{"compound": "monoclinic InGa2Al3As4Sb2", "space_group": "Cm, monoclinic", "method": "DFT (r2SCAN)", "shortest Sb–X distance (X in the first shell) [Å]": 2.587, "longest Sb–X distance (X = first-shell neighbor) [Å]": 2.773}
{"compound": "Al8P5Sb3", "space_group": "Pm", "method": "hybrid DFT (HSE06)", "shortest Sb–X distance (X in the first shell) [Å]": 2.584, "longest Sb–X distance (X = first-shell neighbor) [Å]": 2.667}
{"compound": "In4Sb3P", "space_group": "Cm", "method": "DFT (r2SCAN)", "shortest Sb–X distance (X in the first shell) [Å]": 2.780, "longest Sb–X distance (X = first-shell neighbor) [Å]": 2.859}
{"compound": "monoclinic In3Ga2P2Sb3", "space_group": "C2, monoclinic", "method": "DFT (r2SCAN)", "shortest Sb–X distance (X in the first shell) [Å]": 2.646, "longest Sb–X distance (X = first-shell neighbor) [Å]": 2.829}